Computed values

When the reaction Ru(tmm)(CO)3 → Ru(tmm)(CO)2* + CO (Ru(tmm)(CO)3 = tricarbonyl(trimethylenemethane)ruthenium) at a full inhibitor layer of trimethoxy(propyl)silane (bound by Si(nPr)(OMe)3 + H* → SiC5H13O2* + CH4O; 2.0 per nm²) on amorphous TiO2 with 4.1 OH per nm² (1.46 nm² cell) is calculated with r²SCAN+rVV10 (remark: one patch of a glass that a learned potential made), the length of the reacting Ru–O bond in the transition-state structure is 2.86 Å and the length of the reacting Ru–C bond in the transition-state structure is 3.08 Å. We ran r²SCAN+rVV10 on the reaction [C2H3O2]* + Ru(tmm)(CO)3 → [C2H3O2]Ru(tmm)(CO)2* + CO (Ru(tmm)(CO)3 = tricarbonyl(trimethylenemethane)ruthenium) at a full inhibitor layer of acetic acid (bound by AcOH + OH* → C2H3O2* + H2O; 3.4 per nm²) on amorphous SiO2 with 4.1 OH per nm² (1.45 nm² cell) (remark: an unconfirmed saddle; one patch of a glass that a learned potential made; the slab has a lower form) and found that its length of the reacting Ru–O bond in the transition-state structure is 2.63 Å and its length of the reacting Ru–C bond in the transition-state structure is 2.78 Å. We ran r²SCAN+rVV10 on the reaction [C2H3O2]* + RuCpEt(CO)2 → [C2H3O2]Ru(C5H5)Et(CO)* + CO (RuCpEt(CO)2 = dicarbonyl(cyclopentadienyl)(ethyl)ruthenium) at a full inhibitor layer of acetic acid (bound by AcOH + NH2* → C2H3O2* + NH3; 4.3 per nm²), less one molecule per cell, on amorphous Si₃N₄ film surface with NH₂ and NH site densities of 4.3 and 4.3 nm⁻², respectively (slab cell with a surface area of 1.16 nm²) (remark: an unconfirmed saddle; one patch of a glass that a learned potential made; the slab has a lower form) and found that its length of the reacting Ru–O bond in the transition-state structure is 2.14 Å and its length of the reacting Ru–C bond in the transition-state structure is 2.30 Å. We ran r²SCAN+rVV10 on the reaction RuO4 → RuO3* + O* at a full inhibitor layer of diethyl sulfide (bound by Et2S → C4H9S* + ½ H2; 2.7 per nm²), less one molecule per cell, on bare Cu(111) (1.48 nm² cell) and found that its length of the reacting Ru–O bond in the transition-state structure is 2.55 Å, its length of the reacting Ru–Cu bond in the transition-state structure is 2.60 Å and its length of the reacting O–Cu bond in the transition-state structure is 1.89 Å.